Computed values

## silicon (100) surface in the 2×1 reconstruction with one bromine atom at each end of every dimer, etch step (*Si)2(*SiBr)SiBr + HF(g) → (*Si)2(*SiBr)SiF + HBr(g) (HF replacing Br), 1.18 nm² supercell
transition-state theory on HSE06-D3(BJ)//r²SCAN+rVV10 results
remark: r2SCAN+rVV10 missed its lab check on barriers
log10 of the reaction rate per free site in s⁻¹ from the gas phase at 1 Torr and 25 °C: -14.9
log10 of the reaction rate per free site in s⁻¹ from the gas phase at 1 Torr and 250 °C: -7.3
log10 of the reaction rate per free site in s⁻¹ from the gas phase at 1 Torr and 600 °C: -3.1
log10 of the rate constant in s⁻¹ for reaction from the adsorbed state at 25 °C: -6.8

## α-cristobalite SiO2(101) surface with a single-silanol density of 4.9 nm⁻², reaction O-MoOCl3* + H2O → O-MoOCl2(OH)* + HCl (co-reactant's ligand exchange; following O-H* + MoOCl4 → O-MoOCl3* + HCl; the grafted Mo is bonded to one O of the surface), surface cell area 1.63 nm²
transition-state theory on rev-vdW-DF2//r²SCAN+rVV10 results
remark: r2SCAN+rVV10 missed its lab check on barriers; the products lie above the transition state
log10 of the reaction rate per free site in s⁻¹ from the gas at 1 Torr and 300 °C: 4.6
log10 of the reaction rate per free site in s⁻¹ from the gas at 1 Torr and 400 °C: 4.1
log10 of the rate constant in s⁻¹ from the adsorbed state at 100 °C: 7.3
log10 of the rate constant in s⁻¹ from the adsorbed state at 200 °C: 8.3
log10 of the rate constant in s⁻¹ from the adsorbed state at 300 °C: 8.9
log10 of the rate constant in s⁻¹ from the adsorbed state at 400 °C: 9.4